Computed values

With HSE06-D3(BJ)//r2SCAN+rVV10, we obtain for the etch step (*O)3SiCl + HCl(g) + H2O(g) → (*O)2SiCl2 + *OH + H2O(g) (HCl breaking the Si-O back bond, with H2O as the proton's relay) on α-cristobalite SiO2(101) with 4.9 Cl per nm² (1.63 nm² cell) (remark: not checked against measurements; a better way to the gas may need less) an E_des of the gaseous product of 0.39 eV.
Calculations on the reaction O-H* + AlMe3 → O-AlMe2* + CH4 (first ligand exchange) on Si(111), with one OH on each top Si atom (slab area 1.15 nm² per cell) with RPBE//r2SCAN+rVV10 (remark: not checked against measurements; includes a rearrangement after desorption) yield an energy required to desorb the gaseous product of -0.27 eV.
Calculations on the etch step (*N)2(*NH)Si(NH2) + HF(g) + HF(g) → (*N)(*NH)SiF(NH2) + *NH + HF(g) (HF breaking the Si-N back bond (to *N), with a second HF as the proton's relay) on β-Si₃N₄(0001) with a NH₂ coverage of 6.0 nm⁻² and a NH coverage of 6.0 nm⁻² (1.50 nm^2 surface supercell) with RPBE//r2SCAN+rVV10 (remark: not checked against measurements; a better way to the gas may need less) yield an energy change on desorption of the gaseous product of 0.09 eV.